First-principles data

Si(100)-(2×1) slab fully Cl-capped at the dimers, one Cl per dimer atom, etch step (*Si)2(*SiCl)SnCl + Cl(g) → Sn-Cl-Si, with the radical bridging the two atoms whose bond has parted (Cl• breaking the Sn-Si back bond, from the Sn side; Sn in place of the reacting Si atom), 1.18 nm² cell by r²SCAN+rVV10 (remark: its electronic state is in doubt; other bonds change too; the saddle may be that of another motion; without the halogen atom's spin-orbit coupling) → zero-point vibrational energy correction to the TS energy, with separated reactants as the zero of energy 0.01 eV